[LDA] CaPd2P2 in I4/mmm: average DOS within approximately ±0.2 eV of the Fermi level = 0.381 states/eV per atom